La₂Ni₂ZnGa₃ [Cmmm, No. 65] by r²SCAN => elastic stiffness C11 162 GPa, elastic stiffness C12 55.2 GPa, elastic stiffness C13 45.3 GPa, elastic stiffness C22 175 GPa, elastic stiffness C23 59.9 GPa, elastic stiffness C33 141 GPa
Zn₂P₂S₇ [C2, No. 5] by r²SCAN => elastic stiffness C46 2.8 GPa
Co₂Ni₃Cu [P4/mmm, No. 123] by r²SCAN => elastic stiffness C11 401 GPa, elastic stiffness C12 74.8 GPa, elastic stiffness C13 163 GPa, elastic stiffness C33 299 GPa, elastic stiffness C44 136 GPa, elastic stiffness C66 25.9 GPa
SrAg₂GeF₈ [P2/m, No. 10] by r²SCAN => elastic stiffness C11 70.7 GPa, elastic stiffness C12 40.6 GPa, elastic stiffness C13 24.9 GPa, elastic stiffness C22 113 GPa, elastic stiffness C23 43.0 GPa, elastic stiffness C33 71.3 GPa